Computed values

harmonic transition-state theory on optB88-vdW//rev-vdW-DF2 run on reaction Ru(EtCp)(dmpd)* + O* → Ru(cyclo[C(CHCH3)CHCHCHCH])(dmpd)* + OH* on Ru(0001), dmpd: 2,4-dimethylpentadienyl (remark: the same calculation in rev-vdW-DF2 missed its lab check on barriers; an adsorbed state has a lower form, perhaps behind a barrier; no saddle, and the path may rise further) finished: common logarithm of the rate constant of the forward reaction in s⁻¹ per site, at 200 °C and unit coverages = -1.5, common logarithm of the rate constant of the forward reaction in s⁻¹ per site, at 300 °C and unit coverages = 0.9, common logarithm of the rate constant of the forward reaction in s⁻¹ per site, at 400 °C and unit coverages = 2.7
harmonic transition-state theory on optB88-vdW//rev-vdW-DF2 run on the reaction CH2OH* → CH2* + OH* on Mo(110) (remark: the same calculation in rev-vdW-DF2 missed its lab check on barriers) finished: log10(k_1/s⁻¹), forward step, T = 200 °C = 11.2, log10(k_1/s⁻¹), forward step, T = 300 °C = 11.5, log10(k_1/s⁻¹), forward step, T = 400 °C = 11.7, log10 of the backward rate constant in site⁻¹ s⁻¹ at 300 °C and unit coverages = -4.4